Calculated properties

1. Y6C3Se2S (C2/m), at 1.5 GPa: HSE06 (remark: without LO-TO splitting) highest zone-center phonon 473 cm-1
2. Sr2RuRhFe2Si4 (C222): PBEsol (remark: without LO-TO splitting) highest zone-center phonon 433 cm-1
3. AlGa3In4As8 (#115): sX-LDA calculated smallest direct gap 0.532 eV
4. SnAlSc (#63): HSE06 formation energy -0.45 eV/atom
5. PbCsSb (#156): r2SCAN+rVV10 volume 42.4 Å³/atom
6. Au2SnS2Se (Cmc21): PBEsol static dielectric constant 10.2
7. CoLaP (#109), lattice fixed to that of LaRhP: optB88-vdW density of states within about 0.2 eV of the Fermi level 1.032 states/eV per atom, spin polarisation near the Fermi level -28.61 %, largest spin moment on one atom 0.434 μB
8. Ni2PtMn (#123): SCAN (remark: doubtful: it includes the strain energy of another functional's geometry) formation energy -0.43 eV/atom
9. Al2CuNiPt2Ti2 (#115): HSE06 volume 14.1 Å³/atom
10. Sn2MoHfS8 (#12): HSE06 volume 23.1 Å³/atom
11. AlIn3N4 (#166): r²SCAN volume 11.6 Å³/atom
12. CoAg5 (Cmmm): HSEsol (remark: not the ground state; doubtful) spin polarisation near the Fermi level -4.27 %
13. AgIrSc2 (#123): HSE06 elastic constant C13 89.04 GPa, elastic constant C33 211.4 GPa, elastic constant C44 63.32 GPa, Poisson's ratio (Hill average) 0.316, longitudinal speed of sound in a polycrystal 4.764 km/s, transverse speed of sound in a polycrystal 2.470 km/s
14. VTa5 (#65): PBEsol (remark: without LO-TO splitting) highest zone-center phonon 217 cm-1
15. WZnN2 (#194): PBEsol (remark: doubtful: the gap is so narrow that the bands may be inverted) electron effective mass 0.44 m_e
16. PtRuZrSc (#216), biaxially strained by +1% in the (001) plane: PET-OMat-S (machine-learned potential) energy relative to the unstrained cell 0.340 meV/atom, mean in-plane stress, positive in tension 0.432 GPa
17. SnHgCu2STe3 (#8): r²SCAN shortest distance from Te to its first shell of neighbours 2.580 Å, longest distance from Te to its first shell of neighbours 2.839 Å
18. ZnAg2Au (#119): WC formation energy -0.12 eV/atom
19. Al5Hf (#65), uniaxial [001] strain of +2%, laterally clamped: TPSS density of states within about 0.2 eV of the Fermi level 0.546 states/eV per atom, energy relative to the unstrained cell 2.820 meV/atom, uniaxial stress, positive in tension 2.815 GPa
20. GaPtHfLi (#216): DD-RSH-CAM calculated band gap 1.52 eV
21. Sn2VS2Se4 (#156), lattice fixed to that of TaSn2S2Se4: MS-B86bl magnetic moment 0.11 μB/atom
22. IrRuO4 (Cmmm), 1 + 1 superlattice: r²SCAN volume 10.5 Å³/atom
23. Lu2C3N6 (#155), biaxially strained by +2.25% in the (10-10) plane, cell otherwise fixed: r²SCAN energy relative to the unstrained cell 13.29 meV/atom, mean in-plane stress, positive in tension 5.984 GPa
24. KTl2NbSe4 (I-42m): r²SCAN static dielectric constant 16.1